First-principles data

* Zr3VC2N2 (space group R-3m): PBEsol+DMFT (remark: not the ground state) theoretical band gap 0.00 eV
* KInO2 (space group Pna21): DFT (PBEsol) theoretical band gap 1.85 eV